Computed values

When ZnPb3S4 [Pm-3m] is calculated with WC (remark: doubtful: it includes the strain energy of another functional's geometry), the formation energy referenced to the Fm-3m phases of PbS and ZnS is 137.8 meV/atom.
When ZnPbS2 [P4/mmm] is calculated with SCAN (remark: doubtful: it includes the strain energy of another functional's geometry), the formation energy referenced to the Fm-3m phases of PbS and ZnS is 232.2 meV/atom.